Calculated properties

With RPBE//rev-vdW-DF2, we obtain for the reaction H2* → 2 H* on Rh(111) precovered with 2.5 MeCp per nm² (slab cell with a surface area of 1.57 nm²) (remark: no saddle, as the path falls straight to the products) a proposed-path peak energy vs. separately adsorbed products of 0.85 eV.